Computed values

compound  space group  method  elastic-constant Debye temperature T_D [K]
Na2HgSnSSe3  Cm  r²SCAN  128.4
SrMgPCl  P3m1  GGA-PBEsol  308.9